{"compound": "monoclinic NbCl2Br2", "space_group": "Cm, No. 8", "method": "PBE+D3(BJ)", "bulk modulus [GPa]": 17}
{"compound": "orthorhombic PdCuSnBi", "space_group": "Pmm2, No. 25", "method": "PET-OMat-S (machine-learned potential)", "bulk modulus [GPa]": 78}
{"compound": "CoNiGe4", "space_group": "P4/nmm", "method": "MACE-MPA-0 (machine-learned potential)", "bulk modulus [GPa]": 122}
{"compound": "orthorhombic Cu5NiSn2", "space_group": "Pmm2, No. 25", "method": "SevenNet-0 (machine-learned potential)", "bulk modulus [GPa]": 121}